DFT results

When a C atom (in C2H6N; bonded to 3 H and N; one of 2 alike) of the adsorbed product of the step Ta(NMe2)5 → Ta(NMe2)4* + NMe2* on adsorbate-free Mo (110) facet (surface concentration Γ = 0.89 nm⁻²) is calculated with r2SCAN+rVV10 (remark: the product may have lower forms), the C-H bond length (min) is 1.09 Å, the largest bonded C–H distance is 1.10 Å, the d(C–N) is 1.46 Å and the height z (z = 0 at the top heavy atom of the adsorbate-free surface) is 2.8 Å.
We ran r2SCAN+rVV10 on a C atom (in C4H10NSi; bonded to 2 H, N and C; one of 2 alike) of reacted SiH3(NEt2) (split into C4H10NSi (on Ir) and 3 × H (on Ir)) on bare Ir(111) (coverage 0.98 per nm²) (remark: other products may be lower) and found that its C-H bond length (min) is 1.09 Å, its largest bonded C–H distance is 1.10 Å, its d(C–N) is 1.47 Å, its bonded C–C distance is 1.52 Å and its height z (z = 0 at the top heavy atom of the adsorbate-free surface) is 4.0 Å.
We ran r2SCAN+rVV10 on a C atom (in a molecule with no bond to the surface; bonded to 3 H and N; one of 6 alike) of intact adsorbed SiH(NMe2)3 on α-cristobalite SiO2(101) with 4.9 single silanols per nm² (coverage 0.61 per nm²) and found that its C-H bond length (min) is 1.09 Å, its largest bonded C–H distance is 1.10 Å, its d(C–N) is 1.45 Å and its height z (z = 0 at the top heavy atom of the adsorbate-free surface) is 1.6 Å.
We ran r2SCAN+rVV10 on a C atom (in C4H11OSi; bonded to 2 H, O and C) of reacted SiMe3(OEt) (split into C4H11OSi (on Ru) and CH3 (on Ru)) on adsorbate-free Ru (0001) facet (surface concentration Γ = 0.99 nm⁻²) (remark: other products may be lower) and found that its C-H bond length (min) is 1.10 Å, its largest bonded C–H distance is 1.14 Å, its d(C–O) is 1.39 Å, its bonded C–C distance is 1.51 Å and its height z (z = 0 at the top heavy atom of the adsorbate-free surface) is 3.0 Å.
When a C atom (bonded to 3 H and N; one of 6 alike) of intact adsorbed ZrCp(NMe2)3 on OH-terminated amorphous HfO2 (6.7 OH nm⁻²) (surface concentration Γ = 0.84 nm⁻²) is calculated with r2SCAN+rVV10 (remark: one small patch, and a learned potential made the glass; a bond of the surface opens), the C-H bond length (min) is 1.09 Å, the largest bonded C–H distance is 1.10 Å, the d(C–N) is 1.45 Å and the height z (z = 0 at the top heavy atom of the adsorbate-free surface) is 3.5 Å.
When a C atom (in C6H18N3Ti; bonded to 3 H and N; one of 6 alike) of the adsorbed product of the step O-H* + Ti(NMe2)4 → O-Ti(NMe2)3* + HNMe2 on OH-terminated amorphous InGaZnO4 (6.9 OH nm⁻²) (surface concentration Γ = 0.86 nm⁻²) is calculated with r2SCAN+rVV10 (remark: one small patch, and a learned potential made the glass; the surface is metastable, as it has a lower form; the product may have lower forms), the C-H bond length (min) is 1.09 Å, the largest bonded C–H distance is 1.10 Å, the d(C–N) is 1.45 Å and the height z (z = 0 at the top heavy atom of the adsorbate-free surface) is 2.0 Å.
We ran r2SCAN+rVV10 on a C atom (in C9H24HfN3; bonded to 3 H and N; one of 3 alike) of the adsorbed product of the step Hf(NEtMe)4 → Hf(NEtMe)3* + NEtMe* on p(2×2) asymmetric-dimer reconstruction of clean Ge(100) (surface concentration Γ = 0.78 nm⁻²) (remark: the product may have lower forms) and found that its C-H bond length (min) is 1.09 Å, its largest bonded C–H distance is 1.10 Å, its d(C–N) is 1.48 Å and its height z (z = 0 at the top heavy atom of the adsorbate-free surface) is 2.0 Å.
When a C atom (in C6H19AlN3; bonded to 3 H and N; C-N 1.45 Å; one of 4 alike) of reacted Al(NMe2)3 (turned into C6H19AlN3 (with H from the slab, on Si)) on hydrogen-passivated Si(100)-2×1 surface with a single H on every dimer atom (surface concentration Γ = 0.85 nm⁻²) is calculated with r2SCAN+rVV10 (remark: other products may be lower), the C-H bond length (min) is 1.09 Å, the largest bonded C–H distance is 1.10 Å and the height z (z = 0 at the top heavy atom of the adsorbate-free surface) is 3.9 Å.
We ran r2SCAN+rVV10 on a C atom (in C11H22HfN3; bonded to 3 H and N; one of 6 alike) of reacted HfCp(NMe2)3 (split into C11H22HfN3 (on Al and Ru) and H (on Ru)) on bare RuAl (110) substrate (surface concentration Γ = 1.00 nm⁻²) (remark: other products may be lower) and found that its C-H bond length (min) is 1.09 Å, its largest bonded C–H distance is 1.10 Å, its d(C–N) is 1.47 Å and its height z (z = 0 at the top heavy atom of the adsorbate-free surface) is 3.0 Å.
When a C atom (bonded to 3 H and C; one of 3 alike) of intact adsorbed GaEt3 on OH-terminated amorphous Al2O3 (7.2 OH nm⁻²) (surface concentration Γ = 0.90 nm⁻²) is calculated with r2SCAN+rVV10 (remark: one small patch, and a learned potential made the glass; the surface is metastable, as it has a lower form), the C-H bond length (min) is 1.09 Å, the largest bonded C–H distance is 1.10 Å, the bonded C–C distance is 1.54 Å and the height z (z = 0 at the top heavy atom of the adsorbate-free surface) is 1.0 Å.
When a C atom (bonded to 2 H, C and Ga, and to Ti of the surface) of intact adsorbed GaEt3 on pristine C54 TiSi2(001) (surface concentration Γ = 0.64 nm⁻²) is calculated with r2SCAN+rVV10 (remark: the thin slab distorts; the surface is metastable, as it has a lower form; at best metastable, as a reacted form is lower), the C-H bond length (min) is 1.10 Å, the largest bonded C–H distance is 1.12 Å, the bonded C–C distance is 1.53 Å, the d(C–Ga) is 2.09 Å, the adsorbate–surface C–Ti bond length is 2.48 Å and the height z (z = 0 at the top heavy atom of the adsorbate-free surface) is 2.6 Å.
We ran r2SCAN+rVV10 on a C atom (bonded to 3 H and O; one of 3 alike) of gaseous (cyclopentadienyl)trimethoxotitanium (TiCp(OMe)3) (gas phase, single molecule) and found that its C-H bond length (min) is 1.09 Å, its largest bonded C–H distance is 1.10 Å and its d(C–O) is 1.39 Å.
We ran r2SCAN+rVV10 on a C atom (in CH3; bonded to 3 H, and to Si of the surface) of reacted SiMe3(NMe2) (split into C4H11NSi (on N and Si), H (on N) and CH3 (on Si)) on pristine β-Si3N4(0001) (surface concentration Γ = 0.67 nm⁻²) (remark: the surface is metastable, as it has a lower form; other products may be lower) and found that its C-H bond length (min) is 1.08 Å, its largest bonded C–H distance is 1.09 Å, its adsorbate–surface C–Si bond length is 1.86 Å and its height z (z = 0 at the top heavy atom of the adsorbate-free surface) is 1.3 Å.
When a C atom (in C2H5; bonded to 3 H and C, and to Co of the surface) of reacted EtI (split into C2H5 (on Co) and I (on Co)) on bare Co(0001) (coverage 1.19 per nm²) is calculated with r2SCAN+rVV10 (remark: other products may be lower), the C-H bond length (min) is 1.09 Å, the largest bonded C–H distance is 1.14 Å, the bonded C–C distance is 1.53 Å, the adsorbate–surface C–Co bond length is 2.35 Å and the height z (z = 0 at the top heavy atom of the adsorbate-free surface) is 2.5 Å.